Calculated properties

gaseous BiCl3, name: bismuth trichloride
functional: binary-encounter-Bethe (BEB) theory on G0W0 levels//ωB97X-D3(BJ)
remark: not checked against measurements
E(σ_max) for electron-impact ionization: 64 eV